Computed values

zincblende zinc sulphide (F-43m) / GW (G₀W₀@PBE) / calculated smallest direct gap 3.359 eV; vs observed: band gap = 3.67 eV (zinc-blende, 298 K, direct, optical absorption)
ScInN2 (R3m), +0.8% biaxial strain in the (0001) plane / PBEsol on HSE06 bands + SOC / electron mobility (directional average, 300 K) 812.3 cm²/(V s) / average in-plane electron mobility at 300 K (strain plane) 901.2 cm²/(V s) / electron drift mobility at 300 K, perpendicular to the strain plane 634.3 cm²/(V s) / hole mobility μh at 300 K (averaged over directions) 24.76 cm²/(V s) / mean μp within the strained plane at T = 300 K 34.75 cm²/(V s) / out-of-plane hole mobility at 300 K (normal to the strain plane) 4.799 cm²/(V s)